Relaxed structures from a DFT study of these cases:
- As on Ga's site with added H near the interface of Al2O3 on As-terminated In0.5Ga0.5As(001)
- As on Ga's site near the interface of Al2O3 on As-terminated In0.5Ga0.5As(001)

They can include metastable forms and reference structures, such as a clean host or a free molecule. Learned potentials proposed many of the starting structures, and made any amorphous part.

A periodic cell (Al58As57Ga23H4In24O81, charge +1, net moment 1 μB), relaxed in r2SCAN:
247
Lattice="11.849 0 0 0 11.7451 0 -0.5169 -0.4714 31.2563" pbc="T T T"
As 0.938 0.757 0.239
As 7.944 2.078 0.217
As 4.143 4.716 0.185
As 8.164 7.731 0.263
As 10.671 4.871 0.385
H 5.234 5.762 0.354
As 0.685 6.541 0.431
As 9.617 9.72 0.616
As 4.016 9.957 0.639
In 11.82 2.806 1.559
Ga 8.555 0.039 1.725
In 5.765 3.001 1.66
In 5.994 8.649 1.688
Ga 2.644 11.693 1.737
Ga 2.61 5.723 1.84
Ga 9.061 5.965 1.88
In 11.703 8.633 1.853
As 4.178 1.419 3.077
As 10.109 1.429 3.091
As 7.427 4.462 3.099
As 4.148 7.255 3.109
As 1.445 4.165 3.288
As 1.44 10.149 3.259
As 7.347 10.236 3.263
As 10.187 7.331 3.521
Ga 8.727 2.875 4.578
In 5.764 5.807 4.647
In 11.638 11.673 4.64
In 5.708 -0.035 4.668
Ga 2.895 2.83 4.701
Ga 2.847 8.711 4.686
In -0.075 5.697 4.782
Ga 8.734 8.812 4.802
As 1.463 1.366 6.093
As 7.374 1.412 6.086
As 10.078 4.269 6.138
As 7.335 7.287 6.149
As 4.173 10.203 6.145
As 4.231 4.306 6.155
As 1.503 7.245 6.165
As 10.116 10.244 6.215
Ga 2.808 -0.064 7.594
Ga 8.721 -0.04 7.619
In 5.818 2.838 7.644
In 11.702 2.805 7.603
Ga 2.855 5.781 7.608
Ga 8.746 5.801 7.577
In -0.127 8.713 7.638
In 5.768 8.749 7.655
As 1.449 4.316 9.035
As 4.193 1.365 9.092
As 10.103 1.366 9.093
As 7.448 4.313 9.059
As 4.187 7.229 9.078
As 10.096 7.243 9.089
As 7.381 10.228 9.092
As 1.438 10.258 9.053
Ga 2.759 2.825 10.509
In 5.829 5.747 10.511
In 11.64 5.676 10.548
Ga 2.801 8.772 10.455
In -0.162 -0.084 10.599
In 5.793 -0.089 10.619
Ga 8.782 2.85 10.564
Ga 8.726 8.737 10.574
As 1.347 7.33 11.88
As 1.399 1.45 12.029
As 7.381 1.452 12.048
As 4.225 4.227 11.978
As 7.339 7.259 12.022
As 4.22 10.088 12.001
As 10.141 4.207 12.113
As 10.108 10.179 12.061
As 3.539 6.533 12.632
Ga 2.824 -0.113 13.289
Ga 8.694 5.737 13.407
Ga 8.796 0.015 13.506
In -0.205 8.663 13.585
In 5.795 2.829 13.658
In 5.786 8.666 13.666
In -0.041 2.892 13.759
As 1.419 10.3 14.793
As 4.096 1.259 14.854
As 10.012 7.087 14.928
As 7.458 10.295 14.914
As 3.986 7.075 14.971
As 7.351 4.423 15.074
As 10.164 1.365 15.156
As 1.562 4.304 15.253
Ga 8.786 8.747 16.321
Ga 2.762 8.878 16.262
In 5.615 -0.226 16.375
Ga 2.631 2.457 16.502
Ga 8.712 2.913 16.496
In -0.271 5.659 16.528
In -0.111 -0.249 16.647
In 5.517 5.597 16.642
As 0.717 7.938 17.5
As 6.535 7.924 17.477
H 8.428 0.298 17.725
As 2.131 0.447 17.849
As 7.317 1.33 17.767
As 4.52 3.383 17.81
As 4.607 9.564 17.825
As 10.618 9.435 17.939
As 9.94 4.494 18.266
H 1.124 7.749 18.948
Al 2.964 3.945 19.448
O 9.586 -0.271 19.737
O 1.364 4.652 19.753
O 6.832 5.883 19.818
Al -0.205 3.722 19.859
Al 6.873 7.831 19.888
O -0.022 1.933 19.96
Al 8.587 5.69 19.969
Al 1.55 1.022 20.106
Al 7.455 1.721 20.193
O 6.899 9.61 20.156
O 4.519 0.357 20.3
O 8.728 7.468 20.397
Al 10.383 1.02 20.496
O 9.121 2.305 20.524
Al 8.308 10.642 20.506
O 3.78 5.16 20.556
Al 5.613 10.828 20.644
Al 4.491 1.987 20.694
O 2.702 2.488 20.679
O 6.105 2.793 20.696
Al 5.436 5.739 20.879
O 7.119 0.148 20.97
Al 2.089 5.834 21.044
O 5.416 7.509 21.083
O 1.124 -0.132 21.326
O 2.594 7.508 21.425
O 11.118 3.84 21.589
O 8.708 4.936 21.595
O 0.35 6.374 21.615
Al 9.819 8.221 21.65
O -0.334 8.874 21.863
O 9.097 9.843 21.875
Al 9.312 3.304 22.008
Al 4.107 8.307 22.013
O 4.702 10.027 22.013
O 10.476 0.703 22.277
Al 6.158 3.313 22.449
O 6.21 5.119 22.406
Al 1.045 7.826 22.422
Al 0.631 10.376 22.39
O 4.403 2.639 22.472
O 1.958 4.738 22.494
O 7.773 2.534 22.643
Al 0.159 4.961 22.627
Al 2.685 3.157 22.677
Al 7.901 5.883 22.907
O 9.268 7.138 22.98
O 1.902 9.368 23.067
Al 9.718 10.829 23.206
Al 11.39 1.814 23.328
O 1.218 2.393 23.293
Al 4.766 10.957 23.577
O 5.869 0.719 23.747
O 10.076 2.966 23.668
O 4.078 7.702 23.721
O 11.387 10.709 23.833
O 8.45 -0.009 24.004
Al 7.455 1.449 23.997
O 3.508 0.491 24.111
O 1.209 7.26 24.125
O 7.074 7.04 24.224
O 6.09 3.132 24.306
O 11.418 5.139 24.315
Al 4.612 1.924 24.408
O 8.293 4.835 24.371
O 6.106 9.976 24.363
O 9.037 9.41 24.532
O 3.204 3.273 24.594
Al 8.794 7.69 24.614
Al 2.558 8.533 24.584
Al 5.379 7.168 24.773
Al 9.931 4.266 24.88
O 3.74 9.944 24.861
Al 7.691 10.417 24.948
O -0.056 1.39 25.02
Al 6.66 4.61 25.087
Al 1.514 2.382 25.181
O 5.101 5.463 25.259
Al 0.81 6.002 25.339
Al -0.145 -0.303 25.4
Al 2.995 -0.316 25.667
O 7.89 1.641 25.79
Al 3.593 4.587 25.779
O 2.485 5.886 25.947
O 9.556 6.938 25.954
Al 5.295 9.828 25.984
O 1.333 10.721 25.963
O 4.921 1.94 26.247
O 0.978 3.702 26.206
O 2.43 1.289 26.27
O 5.316 8.068 26.313
O 9.849 3.431 26.432
O 2.22 8.416 26.361
O 10.303 0.005 26.482
Al 9.52 1.639 26.576
O 7.083 10.246 26.59
Al 6.541 2.305 26.729
O 6.808 4.068 26.735
O 0.291 6.648 26.936
O 4.391 11.09 26.881
Al 10.583 7.516 27.221
O 11.138 9.211 27.275
O 3.502 3.827 27.431
Al 1.124 9.531 27.366
Al 3.492 2.01 27.509
Al 2.151 6.942 27.48
Al 1.098 3.636 27.951
Al 5.21 7.585 28.037
Al 10.6 10.787 27.984
Al 9.685 3.683 28.271
Al 6.752 4.806 28.331
O 3.836 6.503 28.261
Al 7.66 10.005 28.252
O 9.369 1.908 28.354
O 6.881 1.993 28.399
O 6.588 6.543 28.421
O 8.359 8.45 28.379
O 0.432 11.094 28.407
O 1.83 2.109 28.599
Al 4.736 11.21 28.637
O 11.345 4.088 28.653
O 1.69 5.26 28.686
O 1.758 8.402 28.714
O 9.027 11.091 28.717
O 8.457 4.878 28.754
O 10.311 6.741 28.815
O 4.691 9.115 28.786
O 4.427 1.315 28.896
Al 3.618 4.854 28.952
O 6.522 11.157 29.015
Al 8.422 6.832 29.059
Al 7.995 0.795 29.181
O 5.414 4.065 29.2
O 2.947 11.005 29.165
Al 1.533 0.446 29.335
Al -0.089 5.73 29.274
Al 3.058 9.248 29.559
Al 5.661 2.324 29.674
H 9.51 9.426 30.437

A periodic cell (Al58As57Ga23H4In24O81), relaxed in r2SCAN:
247
Lattice="11.849 0 0 0 11.7451 0 -0.5169 -0.4714 31.2563" pbc="T T T"
As 0.944 0.732 0.226
As 7.953 2.066 0.238
As 4.147 4.699 0.2
As 8.133 7.735 0.256
As 10.67 4.835 0.403
H 5.256 5.724 0.387
As 0.692 6.503 0.497
As 3.49 9.354 0.635
As 9.617 9.697 0.634
In -0.026 2.754 1.565
In 5.812 8.715 1.558
Ga 2.669 11.468 1.606
Ga 8.541 0.002 1.746
In 5.741 2.938 1.689
Ga 2.644 5.708 1.905
Ga 9.024 5.936 1.861
In 11.709 8.612 1.885
As 4.128 1.301 3.015
As 10.106 1.382 3.108
As 7.409 4.414 3.115
As 4.21 7.182 3.181
As 7.277 10.166 3.209
As 1.442 4.109 3.299
As 1.416 10.132 3.304
As 10.159 7.282 3.513
Ga 8.717 2.828 4.577
In 5.683 11.66 4.641
Ga 2.877 2.723 4.681
In 5.741 5.713 4.701
Ga 2.833 8.634 4.669
In 11.612 11.62 4.672
In 11.745 5.641 4.775
Ga 8.679 8.748 4.769
As 1.451 1.29 6.128
As 7.352 1.358 6.075
As 4.154 10.139 6.135
As 4.192 4.203 6.175
As 10.057 4.223 6.158
As 1.478 7.185 6.163
As 7.324 7.221 6.166
As 10.065 10.178 6.206
Ga 8.699 -0.085 7.603
In 5.799 2.765 7.647
In 11.719 2.785 7.603
Ga 2.811 5.71 7.61
Ga 8.714 5.745 7.605
In 5.747 8.692 7.64
In 11.692 8.653 7.618
Ga 2.795 11.576 7.615
As 4.174 1.285 9.081
As 10.1 1.332 9.062
As 1.467 4.248 9.084
As 7.37 4.287 9.086
As 4.194 7.148 9.068
As 10.087 7.193 9.104
As 1.436 10.12 9.102
As 7.359 10.175 9.079
Ga 8.75 2.813 10.506
Ga 2.857 8.629 10.5
Ga 8.699 8.695 10.549
In -0.153 -0.117 10.551
In 5.789 -0.125 10.591
Ga 2.93 2.846 10.56
In 5.677 5.609 10.606
In 11.656 5.648 10.552
As 1.431 1.415 11.967
As 7.372 1.432 12.01
As 7.29 7.197 11.966
As 1.338 7.261 11.968
As 4.175 10.091 11.987
As 10.043 10.221 12.01
As 10.063 4.222 12.065
As 3.995 4.372 12.134
Ga 2.772 -0.133 13.323
In 5.722 2.917 13.413
Ga 8.635 5.739 13.421
Ga 8.747 0.019 13.472
In 5.766 8.669 13.516
In 11.589 8.737 13.498
In -0.14 2.805 13.563
As 1.809 6.508 14.299
As 4.184 1.254 14.755
As 1.414 10.267 14.838
As 9.95 7.164 14.883
As 7.408 10.278 14.874
As 7.279 4.405 15.023
As 4.013 7.195 15.027
As 10.133 1.377 15.133
As 1.348 4.213 15.252
Ga 8.759 8.796 16.314
In 5.649 -0.18 16.354
Ga 2.853 2.46 16.415
Ga 8.673 2.943 16.437
Ga 2.842 8.95 16.382
In -0.121 -0.213 16.615
In 5.526 5.674 16.61
In 11.455 5.806 16.556
As 6.543 7.99 17.505
As 0.725 8.002 17.555
H 8.444 0.339 17.724
As 2.101 0.576 17.797
As 7.332 1.372 17.758
As 4.572 3.483 17.798
As 10.602 9.494 17.936
As 4.688 9.681 17.929
As 9.94 4.494 18.272
H 1.008 7.75 19.025
Al 2.989 3.959 19.445
O 1.389 4.675 19.746
O 9.587 -0.229 19.751
O 6.86 5.899 19.82
Al -0.184 3.756 19.865
Al 6.906 7.843 19.907
O -0.01 1.97 19.966
Al 8.614 5.708 19.983
Al 1.571 1.071 20.094
Al 7.46 1.749 20.188
O 6.938 9.61 20.186
O 4.484 0.371 20.324
O 8.759 7.483 20.401
Al 10.396 1.058 20.505
O 9.126 2.34 20.528
Al 8.314 10.675 20.521
O 3.805 5.174 20.555
Al 5.591 10.817 20.573
O 2.73 2.514 20.659
O 6.098 2.805 20.708
Al 4.493 1.984 20.762
O 7.096 0.17 20.924
Al 5.46 5.753 20.879
Al 2.115 5.853 21.038
O 5.44 7.52 21.081
O 1.134 -0.112 21.284
O 2.622 7.53 21.403
O 11.135 3.876 21.593
O 8.726 4.963 21.612
O 0.373 6.401 21.598
Al 9.837 8.251 21.656
O -0.314 8.903 21.843
O 9.121 9.877 21.88
Al 9.328 3.33 22.023
Al 4.133 8.327 22.005
O 4.723 10.042 21.997
O 10.497 0.748 22.283
O 6.229 5.139 22.406
Al 1.072 7.862 22.39
Al 0.649 10.411 22.372
O 4.409 2.673 22.495
Al 6.176 3.337 22.463
O 1.977 4.774 22.498
O 7.791 2.556 22.649
Al 0.175 5 22.63
Al 2.706 3.21 22.743
Al 7.916 5.91 22.925
O 9.288 7.167 22.987
O 1.929 9.403 23.033
Al 9.735 10.853 23.22
Al 11.406 1.852 23.344
O 1.234 2.428 23.307
Al 4.793 10.982 23.561
O 5.888 0.751 23.742
O 10.095 3.008 23.681
O 4.099 7.72 23.71
O 11.41 10.735 23.821
O 8.468 0.025 24.007
Al 7.469 1.483 24.016
O 3.53 0.519 24.107
O 1.231 7.3 24.087
O 7.091 7.075 24.219
O 6.111 3.155 24.312
O 11.439 5.176 24.317
Al 4.633 1.944 24.431
O 8.306 4.862 24.387
O 6.133 10.01 24.357
O 9.061 9.442 24.527
O 3.22 3.302 24.612
Al 8.814 7.72 24.623
Al 2.581 8.569 24.56
Al 5.394 7.187 24.775
O 3.767 9.971 24.839
Al 9.953 4.304 24.906
O -0.036 1.403 25.021
Al 7.713 10.447 24.953
Al 6.677 4.623 25.112
Al 1.524 2.392 25.209
O 5.119 5.482 25.264
Al 0.821 6.078 25.32
Al -0.131 -0.288 25.402
Al 3.021 -0.296 25.663
O 7.897 1.662 25.808
Al 3.606 4.615 25.805
O 2.482 5.901 25.934
O 1.358 10.738 25.932
O 9.576 6.96 25.955
Al 5.318 9.848 25.979
O 0.98 3.692 26.234
O 2.459 1.303 26.277
O 4.941 1.968 26.258
O 5.329 8.09 26.307
O 2.243 8.435 26.32
O 9.858 3.455 26.449
O 10.314 0.03 26.481
Al 9.529 1.662 26.599
O 7.109 10.251 26.588
Al 6.555 2.321 26.768
O 6.82 4.085 26.756
O 0.304 6.703 26.902
O 4.416 11.11 26.87
Al 10.593 7.54 27.241
O 11.152 9.241 27.261
Al 1.145 9.551 27.341
O 3.514 3.851 27.446
Al 3.502 2.031 27.534
Al 2.151 6.976 27.474
Al 1.107 3.655 27.974
Al 5.213 7.614 28.041
Al 10.627 10.812 27.989
O 3.842 6.52 28.244
Al 9.696 3.7 28.304
Al 6.762 4.842 28.35
Al 7.693 10.009 28.252
O 9.383 1.924 28.37
O 6.902 2.013 28.432
O 6.596 6.578 28.42
O 8.415 8.456 28.36
O 0.468 11.123 28.371
O 1.854 2.127 28.612
Al 4.754 11.211 28.638
O 11.358 4.098 28.681
O 1.689 5.289 28.697
O 1.778 8.438 28.661
O 9.051 11.105 28.718
O 8.469 4.906 28.762
O 10.35 6.75 28.835
O 4.708 9.153 28.774
O 4.457 1.331 28.897
Al 3.624 4.885 28.973
O 6.549 11.163 29.006
Al 8.449 6.854 29.095
Al 8.003 0.796 29.208
O 5.428 4.091 29.212
O 2.977 11.03 29.175
Al 1.556 0.453 29.346
Al -0.08 5.724 29.354
Al 3.066 9.268 29.582
Al 5.67 2.348 29.705
H 9.532 9.419 30.462

A periodic cell (Al58As57Ga23H4In24O81), relaxed in r2SCAN:
247
Lattice="11.849 0 0 0 11.7451 0 -0.5169 -0.4714 31.2563" pbc="T T T"
As 0.944 0.766 0.23
As 7.948 2.093 0.228
As 4.154 4.74 0.201
As 8.136 7.765 0.258
As 10.689 4.887 0.4
H 5.264 5.767 0.362
As 0.709 6.556 0.482
As 3.497 9.393 0.639
As 9.623 9.729 0.626
In -0.012 2.801 1.558
In 5.823 8.755 1.551
Ga 2.679 11.512 1.601
Ga 8.548 0.04 1.733
In 5.749 2.986 1.679
Ga 2.657 5.766 1.894
Ga 9.038 5.98 1.86
In 11.724 8.659 1.875
As 4.14 1.35 3.007
As 10.113 1.426 3.096
As 7.423 4.455 3.108
As 4.221 7.233 3.181
As 7.287 10.212 3.202
As 1.456 4.168 3.286
As 1.427 10.178 3.302
As 10.177 7.329 3.508
In 5.699 -0.031 4.63
Ga 8.728 2.87 4.571
Ga 2.891 2.783 4.661
In 5.758 5.764 4.69
Ga 2.845 8.687 4.67
In 11.622 11.672 4.663
In 11.763 5.691 4.773
Ga 8.695 8.798 4.758
As 1.454 1.371 6.103
As 7.364 1.404 6.08
As 10.07 4.268 6.147
As 4.166 10.208 6.13
As 4.217 4.246 6.166
As 1.496 7.233 6.168
As 7.338 7.271 6.153
As 10.077 10.228 6.198
Ga 2.801 -0.07 7.581
Ga 8.711 -0.044 7.605
In 11.709 2.823 7.608
Ga 2.837 5.744 7.595
Ga 8.729 5.791 7.589
In 11.708 8.71 7.614
In 5.768 8.756 7.617
In 5.819 2.819 7.654
As 4.184 7.233 9.038
As 1.435 10.25 9.044
As 4.188 1.351 9.1
As 10.098 1.371 9.082
As 1.449 4.315 9.072
As 7.412 4.321 9.095
As 10.091 7.241 9.081
As 7.369 10.224 9.083
Ga 2.842 8.777 10.419
Ga 2.805 2.839 10.526
In 5.791 5.805 10.522
Ga 8.734 8.746 10.542
In -0.154 -0.07 10.579
In 5.809 -0.077 10.609
Ga 8.79 2.857 10.563
In -0.175 5.753 10.56
As 1.441 7.371 11.852
As 1.42 1.447 12.03
As 4.23 4.287 11.996
As 7.373 7.24 12.004
As 4.22 10.101 11.974
As 10.103 10.194 12.034
As 7.393 1.452 12.053
As 10.176 4.218 12.102
Ga 2.81 -0.138 13.302
As 2.542 5.63 13.344
Ga 8.696 5.693 13.41
Ga 8.769 -0.026 13.495
In 5.743 8.608 13.548
In -0.184 8.653 13.484
In 5.772 2.833 13.618
In -0.071 2.831 13.756
As 1.408 10.257 14.783
As 4.109 1.228 14.854
As 3.969 7.01 14.853
As 10.04 7.074 14.874
As 7.423 10.209 14.867
As 7.335 4.392 15.074
As 10.137 1.311 15.166
As 1.454 4.071 15.511
Ga 2.773 8.795 16.195
Ga 8.773 8.687 16.284
In 5.629 11.458 16.343
Ga 8.685 2.872 16.492
Ga 2.693 2.25 16.635
In 5.455 5.578 16.587
In 11.509 5.665 16.57
In -0.114 11.446 16.645
As 0.715 7.915 17.486
As 6.522 7.879 17.453
H 8.425 0.257 17.727
As 7.308 1.282 17.773
As 4.582 9.511 17.776
As 2.128 0.262 17.929
As 4.54 3.348 17.855
As 10.594 9.388 17.915
As 9.902 4.471 18.285
H 1.12 7.727 18.936
Al 2.962 3.948 19.451
O 9.61 -0.27 19.736
O 1.364 4.661 19.743
O 6.826 5.893 19.819
O -0.012 1.938 19.947
Al -0.204 3.728 19.855
Al 6.868 7.841 19.872
Al 8.576 5.695 19.978
Al 1.553 1.019 20.128
O 6.903 9.627 20.131
Al 7.471 1.718 20.199
O 4.56 0.374 20.287
O 8.723 7.476 20.397
Al 10.397 1.025 20.502
O 9.132 2.308 20.528
O 3.781 5.176 20.543
Al 8.327 10.643 20.497
Al 4.506 2.013 20.66
O 2.7 2.483 20.662
O 6.133 2.799 20.696
Al 5.644 10.851 20.669
Al 5.434 5.756 20.882
O 7.152 0.15 20.992
Al 2.092 5.847 21.033
O 5.416 7.528 21.073
O 1.111 -0.105 21.366
O 2.6 7.522 21.409
O 11.124 3.849 21.584
O 8.711 4.944 21.603
O 0.355 6.383 21.601
Al 9.818 8.226 21.653
O -0.334 8.883 21.86
O 9.098 9.849 21.875
Al 9.319 3.311 22.014
Al 4.11 8.327 22.007
O 4.715 10.046 22.015
O 10.477 0.715 22.283
O 4.408 2.665 22.449
Al 6.166 3.324 22.447
O 6.211 5.133 22.402
Al 1.052 7.838 22.404
Al 0.621 10.385 22.408
O 1.967 4.75 22.48
Al 0.167 4.97 22.623
O 7.783 2.546 22.651
Al 2.696 3.174 22.688
Al 7.902 5.893 22.915
O 9.271 7.147 22.984
O 1.909 9.38 23.05
Al 9.708 10.832 23.218
Al 11.398 1.824 23.332
O 1.221 2.42 23.292
Al 4.771 10.976 23.585
O 5.871 0.739 23.744
O 10.087 2.982 23.671
O 4.088 7.716 23.71
O 11.377 10.71 23.843
O 8.45 0.008 24.014
Al 7.456 1.468 24.01
O 3.513 0.513 24.109
O 1.222 7.267 24.097
O 7.076 7.054 24.221
O 6.094 3.146 24.301
O 11.424 5.155 24.307
Al 4.617 1.941 24.418
O 8.296 4.846 24.377
O 6.112 9.998 24.368
O 9.032 9.423 24.525
O 3.212 3.289 24.59
Al 8.796 7.702 24.62
Al 2.566 8.547 24.568
Al 5.38 7.178 24.775
O 3.745 9.963 24.849
Al 9.94 4.28 24.889
O -0.039 1.393 25.013
Al 7.693 10.434 24.961
Al 6.664 4.617 25.097
Al 1.518 2.393 25.186
O 5.105 5.473 25.257
Al 0.816 6.03 25.325
Al -0.148 -0.292 25.408
Al 3.001 -0.298 25.667
O 7.882 1.657 25.803
Al 3.595 4.602 25.789
O 2.485 5.899 25.936
O 1.341 10.738 25.945
O 9.559 6.952 25.957
Al 5.298 9.84 25.99
O 4.924 1.967 26.25
O 0.977 3.709 26.208
O 2.441 1.306 26.271
O 5.314 8.08 26.309
O 2.223 8.431 26.326
O 9.849 3.444 26.439
O 10.3 0.027 26.485
Al 9.51 1.655 26.596
O 7.087 10.248 26.597
O 6.811 4.084 26.745
Al 6.539 2.321 26.755
O 0.295 6.682 26.901
O 4.4 11.114 26.871
Al 10.59 7.528 27.23
O 11.137 9.232 27.261
Al 1.129 9.547 27.347
O 3.498 3.847 27.437
Al 3.488 2.029 27.524
Al 2.142 6.971 27.472
Al 1.098 3.657 27.956
Al 5.202 7.61 28.043
Al 10.606 10.803 27.99
O 3.83 6.521 28.248
Al 9.684 3.7 28.289
Al 6.751 4.837 28.34
Al 7.669 10.013 28.262
O 9.367 1.926 28.367
O 6.884 2.01 28.419
O 6.585 6.572 28.424
O 8.386 8.462 28.374
O 0.443 11.115 28.382
O 1.834 2.127 28.598
Al 4.736 11.215 28.638
O 11.346 4.097 28.664
O 1.68 5.28 28.694
O 1.764 8.432 28.666
O 9.031 11.108 28.718
O 8.458 4.901 28.759
O 10.334 6.75 28.826
O 4.695 9.153 28.769
O 4.437 1.334 28.896
Al 3.61 4.883 28.964
O 6.529 11.17 29.016
Al 8.436 6.855 29.091
Al 7.989 0.803 29.202
O 5.414 4.087 29.2
O 2.957 11.03 29.164
Al 1.538 0.456 29.337
Al -0.095 5.722 29.345
Al 3.053 9.27 29.578
Al 5.658 2.348 29.692
H 9.535 9.445 30.453

A periodic cell (Al58As57Ga23H4In24O81, charge +1, net moment 1 μB), relaxed in r2SCAN:
247
Lattice="11.849 0 0 0 11.7451 0 -0.5169 -0.4714 31.2563" pbc="T T T"
As 0.931 0.736 0.233
As 7.954 2.074 0.249
As 4.148 4.723 0.217
As 8.129 7.748 0.266
As 10.67 4.858 0.413
H 5.256 5.749 0.398
As 0.693 6.522 0.5
As 3.482 9.363 0.645
As 9.615 9.71 0.641
In -0.027 2.771 1.559
In 5.812 8.736 1.55
Ga 2.666 11.483 1.602
Ga 8.538 0.016 1.746
In 5.738 2.958 1.683
Ga 2.642 5.736 1.909
Ga 9.024 5.956 1.868
In 11.713 8.631 1.881
As 4.124 1.322 3.01
As 10.102 1.402 3.108
As 7.407 4.43 3.114
As 4.208 7.212 3.187
As 7.272 10.186 3.211
As 1.437 4.131 3.296
As 1.415 10.15 3.307
As 10.16 7.306 3.516
In 5.679 -0.059 4.63
Ga 8.71 2.847 4.57
Ga 2.873 2.745 4.664
In 5.741 5.738 4.687
Ga 2.832 8.661 4.671
In 11.608 11.64 4.661
In 11.742 5.661 4.769
Ga 8.678 8.773 4.76
As 1.442 1.323 6.117
As 7.345 1.378 6.078
As 4.148 10.181 6.139
As 4.196 4.22 6.16
As 10.046 4.246 6.154
As 1.478 7.203 6.162
As 7.32 7.245 6.158
As 10.061 10.202 6.201
Ga 8.692 -0.068 7.594
In 5.792 2.792 7.637
In 11.691 2.791 7.587
Ga 2.819 5.717 7.58
Ga 8.706 5.77 7.59
In 5.753 8.732 7.617
In 11.692 8.678 7.599
Ga 2.784 11.627 7.604
As 4.164 7.2 9.036
As 4.168 1.334 9.103
As 10.08 1.349 9.068
As 1.43 4.288 9.054
As 7.368 4.301 9.09
As 10.076 7.224 9.082
As 1.423 10.174 9.073
As 7.356 10.202 9.081
In 11.673 -0.108 10.547
Ga 2.77 2.818 10.511
Ga 8.753 2.833 10.522
In 11.643 5.701 10.53
In 5.765 5.795 10.527
Ga 2.838 8.699 10.459
Ga 8.721 8.73 10.535
In 5.786 -0.102 10.592
As 1.393 7.274 11.912
As 1.4 1.408 11.998
As 7.38 1.432 12.023
As 4.198 4.262 12.014
As 7.354 7.235 11.999
As 4.203 10.081 11.972
As 10.09 10.179 12.029
As 10.113 4.211 12.059
Ga 2.8 -0.148 13.286
As 2.621 5.653 13.43
Ga 8.678 5.697 13.401
Ga 8.762 -0.02 13.475
In -0.204 8.66 13.505
In 5.773 8.651 13.538
In -0.158 2.782 13.634
In 5.812 2.833 13.602
As 4.14 1.227 14.795
As 1.405 10.263 14.778
As 4.009 7.082 14.886
As 9.993 7.11 14.867
As 7.42 10.254 14.878
As 7.343 4.41 15.067
As 10.116 1.326 15.157
As 1.345 4.12 15.34
Ga 2.787 8.854 16.22
Ga 8.77 8.74 16.292
In 5.631 -0.238 16.364
Ga 2.797 2.388 16.5
Ga 8.687 2.898 16.5
In 5.503 5.643 16.581
In 11.482 5.76 16.552
In -0.115 11.482 16.615
As 6.548 7.924 17.47
As 0.731 7.962 17.493
H 8.419 0.292 17.746
As 2.112 0.443 17.821
As 7.307 1.325 17.793
As 4.567 3.463 17.778
As 4.609 9.543 17.789
As 10.609 9.437 17.915
As 9.95 4.479 18.276
H 1.103 7.728 18.943
Al 3.004 3.945 19.446
O 9.623 -0.25 19.737
O 1.4 4.66 19.747
O 6.855 5.898 19.815
Al -0.169 3.741 19.872
Al 6.896 7.846 19.889
O 0 1.954 19.95
Al 8.607 5.706 19.984
Al 1.569 1.04 20.087
O 6.929 9.631 20.142
Al 7.465 1.737 20.232
O 4.563 0.341 20.301
O 8.753 7.485 20.394
Al 10.408 1.045 20.506
O 9.137 2.328 20.528
Al 8.349 10.657 20.503
O 2.748 2.466 20.58
O 3.812 5.165 20.552
O 6.087 2.781 20.719
Al 5.668 10.84 20.693
Al 4.487 1.951 20.767
Al 5.46 5.756 20.88
O 7.165 0.156 21.001
Al 2.122 5.84 21.04
O 5.442 7.528 21.076
O 1.139 -0.117 21.303
O 2.629 7.517 21.407
O 11.143 3.862 21.595
O 8.727 4.955 21.607
O 0.38 6.387 21.597
Al 9.843 8.233 21.658
O -0.308 8.889 21.844
O 9.124 9.857 21.874
Al 9.332 3.322 22.024
Al 4.133 8.322 22.019
O 4.745 10.037 22.036
O 10.501 0.737 22.284
O 6.225 5.132 22.402
Al 1.078 7.85 22.392
Al 0.651 10.398 22.382
O 4.385 2.659 22.494
Al 6.162 3.33 22.467
O 1.983 4.766 22.503
O 7.785 2.551 22.644
Al 0.179 4.99 22.635
Al 2.714 3.224 22.823
Al 7.913 5.897 22.928
O 9.287 7.153 22.986
O 1.939 9.392 23.035
Al 9.729 10.834 23.223
O 1.236 2.425 23.332
Al 11.407 1.839 23.351
Al 4.79 10.973 23.604
O 5.886 0.747 23.738
O 10.095 2.998 23.682
O 4.102 7.712 23.719
O 11.405 10.717 23.825
O 8.471 0.015 24.014
Al 7.473 1.472 24.013
O 3.533 0.51 24.134
O 1.231 7.292 24.091
O 7.089 7.065 24.22
O 6.1 3.15 24.311
O 11.442 5.165 24.322
O 8.302 4.849 24.388
O 6.136 10.012 24.387
Al 4.638 1.93 24.454
O 9.057 9.432 24.526
O 3.227 3.296 24.64
Al 8.812 7.71 24.623
Al 2.581 8.559 24.571
Al 5.396 7.18 24.788
Al 9.951 4.295 24.91
O 3.766 9.958 24.861
O -0.046 1.383 25.028
Al 7.721 10.444 24.976
Al 6.675 4.612 25.121
Al 1.507 2.371 25.24
O 5.119 5.476 25.277
Al 0.814 6.078 25.327
Al -0.141 -0.309 25.409
Al 3.018 -0.31 25.688
O 7.895 1.656 25.807
Al 3.609 4.613 25.83
O 2.473 5.888 25.944
O 1.352 10.725 25.941
O 9.574 6.951 25.956
Al 5.325 9.839 26.007
O 2.456 1.289 26.299
O 4.943 1.956 26.272
O 0.97 3.671 26.257
O 5.334 8.08 26.322
O 2.236 8.422 26.329
O 10.305 0.013 26.488
O 9.856 3.446 26.453
Al 9.528 1.651 26.602
O 7.116 10.245 26.611
Al 6.559 2.31 26.778
O 6.818 4.074 26.765
O 0.296 6.694 26.912
O 4.418 11.102 26.889
Al 10.584 7.533 27.248
O 11.146 9.232 27.267
Al 1.138 9.537 27.35
O 3.516 3.842 27.463
Al 2.145 6.964 27.486
Al 3.501 2.023 27.552
Al 1.1 3.644 27.995
Al 10.624 10.803 28
Al 5.212 7.603 28.055
Al 9.693 3.692 28.305
O 3.839 6.51 28.251
Al 7.694 10 28.275
O 9.383 1.914 28.373
O 6.903 2.001 28.44
Al 6.759 4.83 28.36
O 6.594 6.566 28.436
O 8.414 8.446 28.372
O 0.464 11.113 28.381
O 1.855 2.119 28.63
O 11.351 4.089 28.697
O 1.684 5.281 28.709
O 1.773 8.427 28.67
O 9.052 11.096 28.738
Al 4.753 11.203 28.657
O 8.467 4.894 28.772
O 10.343 6.741 28.841
O 4.705 9.142 28.787
O 4.456 1.323 28.914
Al 3.622 4.878 28.987
O 6.548 11.154 29.029
Al 8.445 6.843 29.103
Al 8.007 0.789 29.218
O 5.428 4.079 29.227
O 2.974 11.023 29.186
Al 1.551 0.444 29.354
Al -0.086 5.72 29.358
Al 3.06 9.261 29.588
Al 5.674 2.338 29.711
H 9.522 9.432 30.468
